formula  space group  method  result
ordered Ge0.4375Si0.5625  Pm  r2SCAN  elastic constant C11 150 GPa; elastic constant C12 53.7 GPa; elastic constant C13 53.5 GPa; elastic constant C22 180 GPa; elastic constant C23 25.5 GPa; elastic constant C33 179 GPa
(C2H6OS)(CH2Cl2)  P-1  r2SCAN+rVV10  elastic constant C24 -2.9 GPa; elastic constant C25 -0.7 GPa; elastic constant C26 -3.0 GPa; elastic constant C34 -1.6 GPa; elastic constant C35 0.8 GPa; elastic constant C36 0.7 GPa